Q: What does r2SCAN+rVV10 give for indium zirconium telluride (InZr₂Te₄) (space group P2/m)?
A: The ΔHf is -0.86 eV atom⁻¹.

Task: estimate the r2SCAN meta-GGA result for strontium gold selenide (SrAu₂Se₂) (space group I4₁/amd).
Answer: ΔHf -0.96 eV atom⁻¹

Task: estimate the r2SCAN+rVV10 result for Ga₅GeSb₃Te (space group P1).
Answer: ΔHf -0.21 eV atom⁻¹

Task: estimate the r2SCAN meta-GGA result for the Ni-Pt-Zn compound NiPt₂Zn (space group P4/mmm).
Answer: ΔHf -0.36 eV atom⁻¹

Q: What does r2SCAN meta-GGA give for Ti₃Pr₂O₈Br₂ (space group Pbcn)?
A: The ΔHf is -3.24 eV atom⁻¹.

Q: What does r2SCAN+rVV10 give for the Fe-Co-Al compound FeCo₄Al (space group C2/m)?
A: The ΔHf is -0.20 eV atom⁻¹.

Task: estimate the r2SCAN meta-GGA result for Sc6GeTe5 (space group C2/m).
Answer: ΔHf -1.29 eV atom⁻¹

Q: What does r2SCAN+U give for calcium cobalt tantalum oxide (Ca₂CoTaO₆) (space group P2₁/m)?
A: The ΔHf is -2.85 eV atom⁻¹.